Calculations on cubic potassium hexafluoroantimonate (KSbF$_6$) (Fm$\bar{3}$m) with HSE06@PBE yield a theoretical E$_g$ of 7.84 eV.
With HISS, we obtain for a neutral S vacancy defect ($\mathrm{Vac_{S}}$) (next to 2 Ti and 1 Zr) in a sheet of Zr$_2$TiS$_6$ (periodic cell with 27 atoms) a total magnetic moment per cell of 2 Bohr magnetons and a largest atomic spin magnetic moment of 0.792 Bohr magnetons.
Calculations on triclinic In$_4$AlBP$_4$As$_2$ (P1) with HSE06 yield an energy of mixing ΔE$_{mix}$ (reference states: In$_2$BP$_2$As and In$_2$AlP$_2$As, both in space group Cm) of 3.392 meV per atom.
With r²SCAN, we obtain for a cubic ScIrCoIn(110) slab (F$\bar{4}$3m) (t$_{film}$ = 4.4 Å) (remark: doubtful) a density of states N(E) averaged over approximately E$_F$ ± 0.2 eV of 0.578 states/eV per atom.
Calculations on a monoclinic In$_3$PSb$_2$(010) slab (Cm) (t$_{film}$ = 13.4 Å) with r²SCAN yield a surface energy per unit area of 0.49 J/m².
With r2SCAN+D3(BJ)-ATM, we obtain for a Mo dopant on a Nb site ($\mathrm{Mo_{Nb}}$) in orthorhombic potassium niobate (site fraction 1/6) (remark: doubtful: the cell isn't fully relaxed) a substitution energy of 3.17 eV.
With HSE06, we obtain for cubic barium disilicide (BaSi$_2$) (P4$_3$32) a theoretical widest gap in the density of states around E$_F$ of 0.371 eV and a theoretical gap between the highest occupied and lowest unoccupied levels of 0.371 eV. Experiment gives BaSi2 (orthorhombic, BaSi2 type, Pnma) a band gap of 1.3 eV (300 K, indirect; one of two listed values).
Calculations on a tetragonal Sr$_4$Zn(101) slab (I4/m) (t$_{film}$ = 11.2 Å) with WC yield a theoretical E$_g$ of 0.00 eV.
Calculations on neutral antisite Cu on the Si sublattice ($\mathrm{Cu_{Si}}$) in tetragonal Zr$_2$Cu$_2$GeSiSb$_2$ (P$\bar{4}$m2) (periodic cell with 32 atoms) with LDA yield a density of states N(E) averaged over approximately E$_F$ ± 0.4 eV of 0.285 states/eV per atom.
Calculations on a cubic CsLiSeO$_4$(110) slab (F$\bar{4}$3m) (t$_{film}$ = 14.4 Å) with HSE06 yield an avg. NN distance r$_{NN}$ of 1.879 angstrom, a height difference between the highest and lowest nuclei in the film of 13.32 angstrom and a shortest interatomic distance of 1.615 angstrom.
Calculations on CoPd4Ni3 (P3m1) with r²SCAN yield a net magnetic moment μ of 0.69 μB/atom.
Calculations on tetragonal uranium rhodium germanide URh2Ge2 (P4/nmm, No. 129) with mBEEF (remark: not the ground state) yield a net magnetic moment μ of 0.49 μB/atom.
With PBEsol, we obtain for the (110) surface of AuAl8 (I4/mmm) (12.0 Å film) a work function of 4.51 eV.
Calculations on a rhombohedral BaCuZn$_2$(11$\bar{2}$0) slab (R$\bar{3}$m) (t$_{film}$ = 8.5 Å) with r2SCAN+SOC yield a density of states N(E) averaged over approximately E$_F$ ± 0.2 eV of 0.646 states/eV per atom.
With PBEsol, we obtain for a Pd dopant on a Hf site ($\mathrm{Pd_{Hf}}$) in rock-salt hafnium carbide (site fraction 1/16) a substitution energy of 5.43 eV.
Calculations on monoclinic RbNaCuSb (P2$_1$/m) with WC (remark: doubtful: it includes the strain energy of another functional's geometry) yield a formation energy of -0.28 eV per atom.
Calculations on a cubic YAg$_2$Al(110) slab (Fm$\bar{3}$m) (t$_{film}$ = 4.8 Å) with r²SCAN yield a surface energy per unit area of 1.09 J/m².
With r²SCAN, we obtain for monoclinic Pb$_3$GeO$_8$ (P2) a θ$_D$ from the mean sound velocity of 349.6 K.
Calculations on a Ge dopant on an Al site ($\mathrm{Ge_{Al}}$) in D03 Cu$_3$Al (site fraction 1/8) with OFR2 yield a density of states N(E) averaged over approximately E$_F$ ± 0.4 eV of 0.275 states/eV per atom.
With MS0, we obtain for the (11-20) surface of Be2Hf (P6/mmm) (3.8 Å film) a work function of 4.12 eV.
With r²SCAN, we obtain for TaNb3S8 (Immm) an atomic volume of 20.4 Å³/atom.
Calculations on orthorhombic V$_2$MoAl (Ama2) with r²SCAN yield a density of states N(E) averaged over approximately E$_F$ ± 0.4 eV of 1.070 states/eV per atom.
With r2SCAN+rVV10, we obtain for tetragonal ScRh$_2$Sn (P4/mmm) a density of states N(E) averaged over approximately E$_F$ ± 0.4 eV of 0.542 states/eV per atom.
Calculations on a tetragonal CoPt$_3$(100) slab (I4/mmm) (t$_{film}$ = 3.8 Å) with MEAM (force field) (remark: doubtful: this method may have relaxed the cell to another structure than the given one) yield a surface energy per unit area of 3.04 J/m².